DFT results

crystal	symmetry	method	result
tetragonal Ag2HgGeTe4	I-4, No. 82	r²SCAN+rVV10	principal component of the electric field gradient at the germanium site 0.30 ×10²¹ V/m²; asymmetry parameter of the electric field gradient at Ge 0.00; Ge quadrupolar coupling constant CQ (absolute value) 1.43 MHz; max. NQR freq. (Ge) 0.238 MHz; principal component of the electric field gradient at the tellurium site 44.6 ×10²¹ V/m²; asymmetry parameter of the electric field gradient at Te 0.49
tetragonal Zr3Ru5Si2	P4/mbm, No. 127	DFT (r2SCAN)	principal component of the electric field gradient at the silicon site -0.78 ×10²¹ V/m²; asymmetry parameter of the electric field gradient at Si 0.70
triclinic C28H14I2N4S12	P-1, No. 2	r²SCAN+rVV10	principal component of the electric field gradient at the iodine site 129 ×10²¹ V/m²; asymmetry parameter of the electric field gradient at I 0.02; I quadrupolar coupling constant CQ (absolute value) 2139 MHz; max. NQR freq. (I) 642 MHz
monoclinic BaYInO4	P2_1/c, No. 14	DFT (r2SCAN)	principal component of the electric field gradient at the indium site 7.24 ×10²¹ V/m²; asymmetry parameter of the electric field gradient at In 0.42; In quadrupolar coupling constant CQ (absolute value) 135 MHz; max. NQR freq. (In) 22.2 MHz
tetragonal Ca2Cu4ZnGe3	P-4m2, No. 115	DFT (r2SCAN)	principal component of the electric field gradient at the calcium site 1.07 ×10²¹ V/m²; asymmetry parameter of the electric field gradient at Ca 0.40; Ca quadrupolar coupling constant CQ (absolute value) 1.05 MHz; max. NQR freq. (Ca) 0.222 MHz; principal component of the electric field gradient at the zinc site 0.44 ×10²¹ V/m²; asymmetry parameter of the electric field gradient at Zn 0.00
orthorhombic Nb2VB4	Immm, No. 71	DFT (r2SCAN)	principal component of the electric field gradient at the niobium site -3.04 ×10²¹ V/m²; asymmetry parameter of the electric field gradient at Nb 0.82; Nb quadrupolar coupling constant CQ (absolute value) 23.6 MHz; max. NQR freq. (Nb) 3.70 MHz; principal component of the electric field gradient at the vanadium site -3.44 ×10²¹ V/m²; asymmetry parameter of the electric field gradient at V 0.51
tetragonal Ba2Zn3Ga4Sn	P-4m2, No. 115	DFT (r2SCAN)	principal component of the electric field gradient at the barium site -3.91 ×10²¹ V/m²; asymmetry parameter of the electric field gradient at Ba 0.96; Ba quadrupolar coupling constant CQ (absolute value) 22.3 MHz; max. NQR freq. (Ba) 12.8 MHz; principal component of the electric field gradient at the tin site -11.6 ×10²¹ V/m²; asymmetry parameter of the electric field gradient at Sn 0.00
orthorhombic NiRu2Ga3	Cmmm, No. 65	DFT (r2SCAN)	principal component of the electric field gradient at the nickel site -0.81 ×10²¹ V/m²; asymmetry parameter of the electric field gradient at Ni 0.54; Ni quadrupolar coupling constant CQ (absolute value) 3.16 MHz; max. NQR freq. (Ni) 1.66 MHz; principal component of the electric field gradient at the ruthenium site 0.15 ×10²¹ V/m²; asymmetry parameter of the electric field gradient at Ru 0.94
monoclinic KTlBeI4	P2_1/m, No. 11	r²SCAN+rVV10	principal component of the electric field gradient at the potassium site -1.00 ×10²¹ V/m²; asymmetry parameter of the electric field gradient at K 0.59; K quadrupolar coupling constant CQ (absolute value) 1.45 MHz; max. NQR freq. (K) 0.767 MHz; principal component of the electric field gradient at the thallium site -3.03 ×10²¹ V/m²; asymmetry parameter of the electric field gradient at Tl 0.32
rhombohedral KPt2Se3	R-3m, No. 166	r²SCAN+rVV10	principal component of the electric field gradient at the potassium site -1.66 ×10²¹ V/m²; asymmetry parameter of the electric field gradient at K 0.00; K quadrupolar coupling constant CQ (absolute value) 2.42 MHz; max. NQR freq. (K) 1.21 MHz; principal component of the electric field gradient at the selenium site -11.1 ×10²¹ V/m²; asymmetry parameter of the electric field gradient at Se 0.31
rhombohedral CrMnFeAl	R3m, No. 160	DFT (r2SCAN)	principal component of the electric field gradient at the chromium site 2.39 ×10²¹ V/m²; asymmetry parameter of the electric field gradient at Cr 0.00; Cr quadrupolar coupling constant CQ (absolute value) 8.68 MHz; max. NQR freq. (Cr) 4.34 MHz; principal component of the electric field gradient at the manganese site 1.11 ×10²¹ V/m²; asymmetry parameter of the electric field gradient at Mn 0.00
tetragonal Rb2CaEuP2	P-4m2, No. 115	r²SCAN+rVV10	principal component of the electric field gradient at the rubidium site -2.33 ×10²¹ V/m²; asymmetry parameter of the electric field gradient at Rb 0.17; Rb quadrupolar coupling constant CQ (absolute value) 7.51 MHz; max. NQR freq. (Rb) 3.77 MHz; principal component of the electric field gradient at the calcium site 2.28 ×10²¹ V/m²; asymmetry parameter of the electric field gradient at Ca 0.00